PBE gives the (1 1 0) PtNi<sub>5</sub> surface (Pmmm, No. 47) (t<sub>film</sub> = 4.2 Å) a magnetization M of 0.7 μ_B/atom. PBEsol predicts that Be substituting for Al (next to 3 As and 1 P) in Ga2AlPAs2 (Pm) (1 in 4) has a cell parameter a of 6.775 Å, a b lattice parameter of 3.916 Å, a cell parameter along the c axis of 9.645 Å, a mean dopant–neighbour distance over the 4 closest atoms of 2.250 Å and a ΔV<sub>atom</sub>/V<sub>atom</sub> of -2.531 %. PBE gives the point defect As<sub>Ge</sub> (site 2 of 3) in Ge<sub>3</sub>Si<sub>7</sub> (R3m, No. 160) (1 of 9 replaced) a cell parameter a of 3.931 Å, a cell parameter along the c axis of 48.03 Å, a mean dopant–neighbour distance over the 4 closest atoms of 2.452 Å and a ΔV<sub>atom</sub>/V<sub>atom</sub> of -0.097 %. PET-OMAD-S (machine-learned potential) gives Ga<sub>3</sub>AlAs<sub>3</sub>N (Pm, No. 6) a formation energy from the elements of -0.3 eV/atom. PBE gives the (11-20) surface of WC-type NbN (P-6m2) (7.4 Å film) a surface energy γ of 2.9 J/m^2. LDA gives hexagonal WVS2Te2 (P-6m2) (remark: doubtful: it includes the strain energy of another functional's geometry) a formation energy from the elements of -0.6 eV/atom. LDA gives the (1 1 0) CuIn<sub>4</sub> surface (Ccce, No. 68) (t<sub>film</sub> = 10.9 Å) (remark: doubtful: it includes the strain energy of another functional's geometry) a surface energy γ of 0.7 J/m^2. PBE predicts that NbWMoC<sub>3</sub> (P3m1, No. 156) has a DOS near E<sub>F</sub> (about ±0.4 eV) of 0.386 states/eV per atom.